## wurtzite ZnO in P63mc, Li on Zn's site, charge -1, no free-carrier scattering, 1e20 defects/cm³
r²SCAN + T-matrix and Boltzmann transport results
remark: this method missed its lab check on dopants that give free carriers; the defect's scattering is probably a little low; the longest shear waves are probably too slow
mean inverse phonon lifetime at 0.5 THz from defect-induced force-constant changes alone: 0.0064 ns⁻¹
mean inverse phonon lifetime at 1 THz from defect-induced force-constant changes alone: 0.11 ns⁻¹

## reaction ScCl* + H* → Sc* + HCl* on Sc/Si-terminated ScSi(010) (axes c < a < b)
harmonic transition-state theory on r²SCAN+rVV10//rev-vdW-DF2 results
remark: the same calculation in rev-vdW-DF2 missed its lab check on barriers; the program warned about an electronic state; freeing the products takes more than this barrier; probably too high; only an estimate, as no saddle converged; a reactant or product has no intact minimum
log10 of the forward rate constant in site⁻¹ s⁻¹ at 200 °C and unit coverages: -20.0
log10 of the forward rate constant in site⁻¹ s⁻¹ at 300 °C and unit coverages: -13.9
log10 of the forward rate constant in site⁻¹ s⁻¹ at 400 °C and unit coverages: -9.7

## the reactant complex of the gas-phase oxidative addition Mo(C6H6)(CO)2 + NH3 → MoH(C6H6)(NH2)(CO)2, singlet
PBE0-D3(BJ)//ωB97X-D3(BJ) results
remark: not checked against measurements
enthalpy change from the free reactants at 298 K: -123.2 kJ/mol

## reaction Co(Me-amd)2* + H* → Co(Me-amd)* + HMe-amd* on Al/Co-terminated CoAl(110), HMe-amd: N,N'-dimethylacetamidine, Me-amd: N,N'-dimethylacetamidinate
harmonic transition-state theory on r²SCAN+rVV10//rev-vdW-DF2 results
remark: the same calculation in rev-vdW-DF2 missed its lab check on barriers; the saddle has no imaginary mode on a rigid slab; the energy of spin polarization is rev-vdW-DF2's; the program warned about an electronic state; may be too high, as its change with spin is borrowed; the saddle is only one stage's, and another may be higher; DFT didn't follow the whole path; the slab's lower magnetic state isn't used
log10 of the forward rate constant in site⁻¹ s⁻¹ at 200 °C and unit coverages: -13.1
log10 of the forward rate constant in site⁻¹ s⁻¹ at 300 °C and unit coverages: -8.6
log10 of the forward rate constant in site⁻¹ s⁻¹ at 400 °C and unit coverages: -5.5

## alpha-quartz SiO2 in P3221, interstitial Pt, charge +1, spin 1/2, about C2 symmetry, nucleus: Pt with 2 O at 2.05 Å, part of the defect and with the most spin
DD-PBE0 on HSE06 geometries results
remark: transition-metal guests' couplings missed their lab check; much of the isotropic part may be the PAW potential's error; the orbital term is left out, and may be large
A_iso(¹⁹⁵Pt): 6876 MHz

## near-surface N out-diffusion in Pt(111), N coverage 4.2 atoms/nm² (2 per cell), most weakly bound atom moving from its most stable subsurface site (depth ≤ 2.15 Å) to its most stable surface site, the rest staying adsorbed
r²SCAN+rVV10 + harmonic transition-state theory on rescaled rev-vdW-DF2 geometries and vibrations results
remark: not checked against measurements
log₁₀ rate constant (s⁻¹) at 200 °C: 10.0
log₁₀ rate constant (s⁻¹) at 300 °C: 10.5
log₁₀ rate constant (s⁻¹) at 400 °C: 10.9

## BH₂OH* dissociation into BH₂* and OH* on W(110)
harmonic transition-state theory on r²SCAN+rVV10//rev-vdW-DF2 results
remark: the same calculation in rev-vdW-DF2 missed its lab check on barriers
log10 kf(200 °C) in s⁻¹: 6.2
log10 kf(300 °C) in s⁻¹: 7.5
log10 kf(400 °C) in s⁻¹: 8.4
log10 of the site-normalized backward rate constant in s⁻¹ at unit coverages, 300 °C: 3.2
log10 of the reaction probability per incident gas molecule at 300 °C: 0.0

## tetragonal (P42/nmc) HfO2 with Pb on 9.38% of the cation sites and compensating vacancies on 4.69% of the O sites, stress-free, one quasi-random Hf29Pb3O61 cell
r²SCAN+rVV10 results
remark: not checked against measurements; the tetragonal cell is distorted, and is tetragonal only on average
bulk modulus K (VRH): 181 GPa
GH: 52 GPa

## rock-salt ZrN in Fm-3m, C on N's site next to a vacancy of N, in the lowest form on its migration path
r²SCAN results
remark: a rival form or path lies close; not checked against measurements
P_min, lowest principal value of the elastic dipole tensor Pij (P > 0 for expansion): 3.8 eV
median of the three elastic dipole tensor eigenvalues (positive when the crystal tends to expand): 3.8 eV
P1 (elastic dipole principal values ordered P1 ≥ P2 ≥ P3, positive for dilatation of the crystal): 3.9 eV

## clean Ru(0001), reaction RuO4 → RuO4* (between the inhibitors) at a full inhibitor layer of hexafluoroacetylacetone (enol) (bound by Hhfac → C5HO2F6* + ½ H2; 2.5 per nm²), at a gas pressure of 10 Pa, in a 1.57 nm² simulation cell
transition-state theory on r²SCAN+rVV10 results
remark: not checked against measurements; from a constrained structure, not a true saddle; the top may be a constrained point on the way into the layer; with estimated vibrations
log10(net TOF / s⁻¹) at 150 °C, without competing reactions: -3.1
log10(net TOF / s⁻¹) at 250 °C, without competing reactions: -2.4
log10(net TOF / s⁻¹) at 350 °C, without competing reactions: -1.9

## Tl-doped InAs (F-43m, 5.6×10²⁰ cm⁻³, 3.12% of In sites substituted), periodic array of neutral dopants, at the undoped r2SCAN+rVV10 lattice, no spin-orbit coupling
LAK on r²SCAN geometries results
remark: not checked against measurements
dopant-induced VB edge shift (host-core reference): 0.017 eV
spectral weight PKm(k) of the valence band edge state: 100 %
Tl share of the VB edge: 1.1 %
dopant-induced CB edge shift (host-core reference): -0.050 eV
CBM spectral weight: 98 %
Tl character of the CBM: 3.1 %

## zincblende SiC, missing silicon atom, net magnetization 1 μB (q = +1), 0 μB (q = 0)
r²SCAN results
remark: the same atoms are lower as another defect; may be a broken-symmetry spin state; the spin is unsure; one charge would lose its carrier to a band; depends on the cell's size
mass-weighted displacement ΔQ between charge states +1 and 0: 0.34 amu^½ Å
maximum atomic displacement between charge states +1 and 0: 0.03 Å

## clean Mo(110), bis(ethylcyclopentadienyl)ruthenium adsorbed on a full inhibitor layer of bis(dimethylamino)dimethylsilane (bound by SiMe2(NMe2)2 → SiC6H17N2* + ½ H2; 2.0 per nm²), 1.54 nm² supercell
r²SCAN+rVV10 results
shortest H(molecule)–H(inhibitor) distance: 2.15 Å
vertical position of the precursor's Ru atom relative to the topmost non-hydrogen atom of the unperturbed layer, positive above: 1.9 Å
Bader charge of the adsorbate: 0.00 e

## amorphous InGaZnO4 (cooled at 270 K/ps), O atom (bonded to 2 In and 1 Zn; 3.30 Å from the defect) at an O vacancy (charge +2; the missing O was bonded to 1 In and 2 Zn; nearest metals Zn at 1.9 Å, Zn at 2.3 Å, In at 2.4 Å, Zn at 3.3 Å and In at 3.3 Å)
r²SCAN results
remark: not checked against measurements; a learned potential made the glass; without the cell's charged background, about 0.2 eV higher per unit of positive charge; with the core hole its sign may differ
O 1s binding energy shift without final-state effects, relative to the O average in the defect-free film: -0.23 eV
ΔEB(O 1s, initial state) with respect to the same site in the defect-free cell: -0.09 eV

## Mn(CO) + CO dissociation channel of the isolated Mn(CO)₂ molecule
ωB97M-V//ωB97X-D3(BJ) results
remark: not checked against measurements; a ligand is only loosely held, with no true bond
D_0: 0.01 eV

## dissociative ionization of gaseous CF₃CN by electron impact to give CF₃ + CN⁺ + 2 e⁻, parent molecule: trifluoroacetonitrile
ωB97M-V//ωB97X-D3(BJ) results
thermochemical onset at 0 K: 18.95 eV